Simulation summary

ordered In0.25Sc0.25Al0.5N in P3m1, (10-10)-plane biaxial strain: +2% by SevenNet-l3i5 (machine-learned potential) => volume 13.2 Å³ per atom